DFT results

When a (110)-oriented surface of tetragonal Al₂PtCo [P4/mmm] (4.2 Å thick film) is calculated with LDA (remark: doubtful), the work function is 5.05 eV.
We ran PBE on a (001)-oriented surface of monoclinic Cd₂P₃I [C2/c] (11.1 Å thick film) and found that its electron affinity χ is 4.83 eV.
We ran r2SCAN on a neutral C vacancy (site 5 of 5) in 15R-SiC [R3m] (70-atom cell) and found that its mean radial displacement of the defect's first coordination shell (positive outward) is -0.028 angstrom and its maximum displacement of a host atom from its unrelaxed position is 0.052 angstrom.
We ran MACE-MPA-0+D3(BJ) (machine-learned potential) on In3Ga3Se5Te [Cm] and found that its lowest zone-center optical phonon frequency (negative if imaginary) is 45.06 1/cm.